DFT results

With r2SCAN, we obtain for Ti6IrN4 [Cmcm] a permittivity at 633 nm (ε1) of -0.96 and a permittivity at 633 nm (ε2) of 19.

With r2SCAN, we obtain for Al2ZnRh4Ni [P4/mmm] a permittivity at 633 nm (ε1) of -2.2 and a permittivity at 633 nm (ε2) of 26.